compound & case & method & remark & ZPE(TS) − ZPE(initial state), H isotope [eV] & zero-point energy correction to the forward activation energy, with deuterium [eV] & ZPE(transition state) − ZPE(final state) for hydrogen [eV] & ΔZPE‡_rev (D) [eV] & reaction ZPE change, products minus reactants, with ¹H [eV] & ΔZPE of reaction for D [eV] \\
\hline
an O vacancy near the interface of Si4O5N2 on Si(001) & 0.3 Å into the amorphous Si4O5N2 from interface 1, total charge 0, reaction: Si-Si + HCl → Si-Cl + H-Si & DFT-r2SCAN & one path at one site in one model; only H's modes are counted; not checked against measurements & -0.088 & -0.062 & -0.106 & -0.075 & 0.018 & 0.013 \\
C dangling bond with three Si back bonds near the interface of SiO$_{2}$ on 4H-SiC{0001} polar faces & 0.8 Å into the 4H-SiC from interface 2, the C face, (000-1), of 4H-SiC against SiO2, total charge +1, reaction: C-H + H in a bond of the channel → bare C + H2 & DFT-r2SCAN & one path at one site in one model; an end point may not be fully relaxed; more than one step, with one saddle converged; the path dips below its start; only H's modes are counted; the same calculation in HSE06 missed its lab check & -0.191 & -0.135 & 0.043 & 0.031 & -0.234 & -0.166 \\
Ga3≡N• dangling bond near the Al$_{2}$SiO$_{5}$/GaN(0001) interface & 1.1 Å into the GaN from interface 2, the N face, (000-1), of GaN against Al2SiO5, total charge 0, reaction: N• + H2 → N-H + H & DFT-r2SCAN & one path at one site in one model; the start was held apart, and is no minimum; a doubtful saddle; no saddle lies above both ends; the released atom ends up bonded, not free; only H's modes are counted; not checked against measurements & 0.000 & 0.000 & -0.067 & -0.048 & 0.067 & 0.048 \\
threefold-coordinated Si atom bonded to two Si and one O, close to the HfSiO$_{4}$/Si(001) interface & 0.6 Å into the Si from interface 2, the lower (001) face of Si against HfSiO4, total charge +1, reaction: Si-H + H on an anion → bare Si + H2 & DFT-r2SCAN & one path at one site in one model; the reactants have a lower arrangement; only H's modes are counted; the same calculation in HSE06 missed its lab check & -0.135 & -0.096 & 0.006 & 0.004 & -0.141 & -0.100 \\
O dangling bond (backed by one Si) near the interface of SiO2 on Si(001) & 3.8 Å into the amorphous SiO2 from interface 1, total charge 0, reaction: O-H + H′2 → O-H′ + HH′ & DFT-r2SCAN & one path at one site in one model; the reactants have a lower arrangement; only H's modes are counted; the same calculation in HSE06 missed its lab check & -0.056 & -0.040 & -0.029 & -0.021 & -0.027 & -0.019 \\
regular Al-O bond near the interface of Al2O3 on Ga-terminated GaAs(001) & 1.2 Å into the amorphous Al2O3 from interface 1, the upper cation-terminated (001) face of GaAs against Al2O3, total charge 0, reaction: Al-O + H2 → Al-H + H-O & DFT-r2SCAN & one path at one site in one model; only H's modes are counted, with one too many at the saddle; not checked against measurements & 0.072 & 0.051 & -0.049 & -0.034 & 0.121 & 0.086 \\
Si2=N• dangling bond near the Si$_{2}$N$_{2}$O/Si(001) interface & 3.2 Å into the amorphous Si2N2O from interface 2, total charge +1, reaction: N-H + H on an anion → bare N + H2 & DFT-r2SCAN & one path at one site in one model; an end point may not be fully relaxed; more than one step, with one saddle converged; the path dips below its start; the path dips below its end; the reactants have a lower arrangement; only H's modes are counted, with one too many at the saddle; not checked against measurements & -0.114 & -0.081 & 0.036 & 0.025 & -0.150 & -0.106 \\
Ge dangling bond with mixed back-bonding (two Si, one Ge) near SiO$_{2}$-covered relaxed Si$_{0.25}$Ge$_{0.75}$(001) & 0.9 Å into the Si0.25Ge0.75 from interface 1, total charge 0, reaction: Ge-H → bare Ge + H in a nearby bond & DFT-r2SCAN & one path at one site in one model; the products have a lower arrangement; only H's modes are counted, with one too many at the saddle; the same calculation in HSE06 missed its lab check & -0.031 & -0.022 & -0.037 & -0.026 & 0.006 & 0.004 \\